First-principles data

We ran harmonic transition-state theory on r2SCAN+rVV10//rev-vdW-DF2 on the reaction Al(CH3)Cl* → Al(CH3)* + Cl* on Rh(211) (remark: the same calculation in rev-vdW-DF2 missed its lab check on barriers; the slab's lower magnetic state isn't used) and found that its log10 kf(200 °C) in s⁻¹ is 10.9, its log10 kf(300 °C) in s⁻¹ is 11.2, its log10 kf(400 °C) in s⁻¹ is 11.4 and its log10(k_rev/s⁻¹) at 300 °C, per site at unit coverages is 5.9.